First-principles data

Calculations on the initial uptake of methoxo(methyl)bis(methylcyclopentadienyl)hafnium after the inhibitor (dimethylamino)trimethylsilane (100 Pa; a layer with a one-molecule gap in each cell wherever it stays) on bare Cu(111) versus amorphous SiO2 with 4.1 OH per nm² (precursor at 10 Pa) with transition-state theory on r²SCAN+rVV10 (no better than guessing on published processes) (remark: this method missed its lab check on sticking probabilities; first steps on ideal surfaces, not a film's selectivity; one patch of a glass that a learned potential made; the limits are for a further step that takes 1 s or no time; the reference surface relaxed to a lower form; the slab has a lower form; this approach missed its lab check on selectivity; uptake on Cu(111) may be too high; uptake on SiO2 may be too high) yield a lower estimate of log10 of the relative uptake rate, Cu(111) vs. SiO₂, at T = 150 °C of 2.5, a lower estimate of log10 of the relative uptake rate, Cu(111) vs. SiO₂, at T = 250 °C of 1.1, an upper estimate of log10 of the uptake rate on Cu(111) relative to SiO₂ at 150 °C of 7.7 and an upper estimate of log10 of the uptake rate on Cu(111) relative to SiO₂ at 250 °C of 6.1.